Simulation summary

Crystal & Symmetry & System & Theory & Remark & Substitutional energy [eV] \\
\hline
NbMo5PtAg & Pmm2 & substitutional gold on the silver site, site fraction 1/4 & GGA-PBEsol & - & -0.95 \\
CrMnAs & P4/nmm & substitutional iron on the manganese site, site fraction 1/8 & rev-vdW-DF2 & doubtful: it includes the strain energy of another functional's geometry & 0.25 \\
mullite-type Bi2Al4O9 & - & substitutional hydrogen on the oxygen site (site 3 of 4), site fraction 1/18 & DFT-LDA & doubtful: it includes the strain energy of another functional's geometry & 5.90 \\
MgZn5S3Te3 & P3m1 & substitutional antimony on the sulfur site (site 1 of 3), site fraction 1/9 & HSE & - & 2.68 \\
ordered Ga0.875Al0.125P0.5As0.5 & P3m1 & substitutional silicon on the arsenic site (site 4 of 4), site fraction 1/12 & TPSS & doubtful: it includes the strain energy of another functional's geometry & 1.39 \\
cadmium germanium phosphide chalcopyrite & - & substitutional tantalum on the germanium site, site fraction 1/8 & BEEF-vdW & doubtful: it includes the strain energy of another functional's geometry & 0.41 \\
Cd7SSe2Te4 & Cm & substitutional mercury on the cadmium site (site 4 of 7), site fraction 1/14 & r2SCAN+rVV10 & - & 1.01 \\
Sc4InAlN6 & P2/m & substitutional lead on the aluminum site, site fraction 1/4 & r2SCAN+rVV10+SOC & doubtful: it includes the strain energy of another functional's geometry & 5.79 \\